Simulation summary

compound	symmetry	theory	result
FeCo10B3	Fm-3m	r2SCAN meta-GGA	average Bader charge of Fe 0.52 e; average Bader charge of Co 0.10 e; average Bader charge of B -0.52 e
In₃AsSe₃	Pmn2₁	r2SCAN+rVV10	average Bader charge of In 1.02 e; average Bader charge of As -0.84 e; average Bader charge of Se -0.74 e
TlYPuCl₆	P3̄1c	r2SCAN+U	average Bader charge of Tl 0.80 e; average Bader charge of Y 2.16 e; average Bader charge of Pu 1.63 e; average Bader charge of Cl -0.76 e
Yb2O2S	P-3m1	r2SCAN meta-GGA	average Bader charge of Yb 2.07 e; average Bader charge of O -1.39 e; average Bader charge of S -1.36 e
Li₃CrCl₆	R3̄	r2SCAN+U	average Bader charge of Li 0.92 e; average Bader charge of Cr 1.68 e; average Bader charge of Cl -0.74 e
Zr5CuPb3	P63/mcm	r2SCAN meta-GGA	average Bader charge of Zr 1.18 e; average Bader charge of Cu -1.29 e; average Bader charge of Pb -1.54 e
TaAl₂	Pnma	r2SCAN meta-GGA	average Bader charge of Ta -0.73 e; average Bader charge of Al 0.36 e
Ti₄SiN₂S	P6̄m2	r2SCAN meta-GGA	average Bader charge of Ti 1.56 e; average Bader charge of Si -1.14 e; average Bader charge of N -1.90 e; average Bader charge of S -1.32 e